Calculations on the loss of one Cl atom from adsorbed Hf(NH<sub>3</sub>)Cl to the Hf/N-terminated HfN(100) surface, leaving Hf(NH<sub>3</sub>)* and Cl* with harmonic transition-state theory on r2SCAN+rVV10//rev-vdW-DF2 (remark: the same calculation in rev-vdW-DF2 missed its lab check on barriers; a lower minimum than the products' lies just after the saddle) yield a log10 of the backward rate constant in s⁻¹ (300 °C, per site at unit coverages) of 10.8.
With harmonic transition-state theory on r2SCAN+rVV10//rev-vdW-DF2, we obtain for the dissociation of adsorbed Si<sub>3</sub>H<sub>8</sub> into adsorbed SiH<sub>3</sub>SiH<sub>2</sub> and SiH<sub>3</sub> on Si-terminated Mo<sub>3</sub>Si(110) with 5.9 preadsorbed I atoms per nm² (1.35 nm² surface supercell) (remark: the same calculation in rev-vdW-DF2 missed its lab check on clean surfaces' barriers; an adsorbed state may be short-lived; the layer rearranges into a higher form than its reference, and a lower one may exist; no saddle, and the path may rise further) a log10 of the backward rate constant in s⁻¹ (300 °C, per site at unit coverages) of 1.4.
Calculations on the reaction Mo(PhEt)2* + O* → Mo(PhEt)* + cyclo[C(CH2CH3)CHCH(O)CHCHCH]* on Mo(111) (PhEt: ethylbenzene) with harmonic transition-state theory on RPBE//rev-vdW-DF2 (remark: the barrier may be far too high, as the path may not begin at the reactant's lowest pose; only an estimate, as no saddle converged) yield a log10 of the backward rate constant in s⁻¹ (300 °C, per site at unit coverages) of -10.8.
With harmonic transition-state theory on RPBE//rev-vdW-DF2, we obtain for the reaction SiBrI3* → SiI3* + Br* on Si/Ti-terminated C54-TiSi2(131) (axes a < b < c) (remark: it probably has a faster way to split; only an estimate, as no saddle converged; a reactant or product has no intact minimum) a log10 of the backward rate constant in s⁻¹ (300 °C, per site at unit coverages) of -1.9.
Calculations on the reaction Ir(EtCp)(cod)* → Ir(cyclo[CCH2CH2CHCHCH2CH2CH])(EtCp)* + H* on Ir(100) (cod: 1,5-cyclooctadiene) with harmonic transition-state theory on rev-vdW-DF2 (remark: this method missed its lab check on barriers; an adsorbate's ring lies on the surface, and has nearly left its metal) yield a log10 of the backward rate constant in s⁻¹ (300 °C, per site at unit coverages) of -22.3.
With harmonic transition-state theory on r2SCAN+rVV10//rev-vdW-DF2, we obtain for the reaction Si2H6* → SiH3SiH2* + H* on Rh(111) precovered with 2.5 Me-amd per nm² (1.57 nm² cell, Me-amd: N,N'-dimethylacetamidinate) (remark: the same calculation in rev-vdW-DF2 missed its lab check on clean surfaces' barriers; an adsorbate has partly split; the saddle has no imaginary mode on a rigid slab; the saddle is mainly another motion than the bond's breaking; the slab's lower magnetic state isn't used; further bonds break past the saddle) a log10 of the backward rate constant in s⁻¹ (300 °C, per site at unit coverages) of -33.0.
With harmonic transition-state theory on r2SCAN+rVV10//rev-vdW-DF2, we obtain for the reaction Ru(PhEt)(chd)* + O* → Ru(cyclo[C(CHCH3)CHCHCHCHCH])(chd)* + OH* on Ru(0001) (PhEt: ethylbenzene, chd: 1,3-cyclohexadiene) (remark: the same calculation in rev-vdW-DF2 missed its lab check on barriers; an adsorbate's ring lies on the surface, and has nearly left its metal) a log10 of the backward rate constant in s⁻¹ (300 °C, per site at unit coverages) of -18.0.
Calculations on CuCl dissociation (CuCl* → Cu* + Cl*) on Al-terminated θ-CuAl<sub>2</sub>(001) carrying 5.5 preadsorbed Cu per square nanometre (1.46 nm² surface supercell) with harmonic transition-state theory on r2SCAN+rVV10//rev-vdW-DF2 (remark: the same calculation in rev-vdW-DF2 missed its lab check on clean surfaces' barriers; the surface itself rearranges; an adsorbed state may be short-lived; the layer has a lower arrangement that the search missed; the layer rearranges into a lower form than its reference; a lower path, on which other bonds change too, may exist) yield a log10 of the backward rate constant in s⁻¹ (300 °C, per site at unit coverages) of 7.8.